Computed values

Ti(0001)/Ba5Nb4O15(0001)
functional: r2SCAN+rVV10
remark: this method failed a lab check: work of separation
work of separation: 2.24 J/m²

P6/mmm LaGa2(10-12) on Fd-3m C(111), fit 3
functional: r2SCAN+rVV10
shortest distance across: 2.04 Å

Fm-3m Au(100) on Pnma TlF3(010)
functional: r2SCAN+rVV10
remark: this method failed a lab check: work of separation
work of separation: 0.860 J/m²

PtTeSe/WSi2N4 heterobilayer
functional: HSE06 with r2SCAN's spin-orbit shift
calculated lower sheet's gap: 2.73 eV
calculated upper sheet's gap: 1.13 eV

Mg2TiO4 (Cmmm)
functional: r2SCAN meta-GGA
density: 3.57 g/cm³
cohesive energy: 5.87 eV/atom
lab value: Mg2TiO4 (Fd-3m): density = 3.53 g/cm³ (298 K)

BeO(10-10)/SrO(100)
functional: r2SCAN+rVV10
work of separation: 0.801 J/m²
shortest distance across: 1.64 Å
interface dipole: 2.29 eV

Fm-3m LiF(100) on Fm-3m Ba2MgWO6(100)
functional: r2SCAN+rVV10 with HSE06 band edges
valence offset (film less substrate): -2.45 eV
conduction offset (film less substrate): 5.11 eV

Im-3m Mo(110) on P42/mnm TaO2(100)
functional: r2SCAN+rVV10
shortest distance across: 2.11 Å
contact potential: 0.363 eV